Computed values

With LAK on r2SCAN geometries, we obtain for an O atom (bonded to 1 In and 2 Ga; 3.26 Å from the defect) at interstitial H (charge +1; as a hydroxyl; nearest metals In at 2.6 Å, Ga at 2.7 Å, Zn at 2.7 Å, Zn at 2.8 Å and Ga at 3.0 Å) in amorphous InGaZnO4 (remark: such values missed their lab check; a learned potential made the glass) a quadrupole coupling C_Q of ¹⁷O of 4.74 MHz.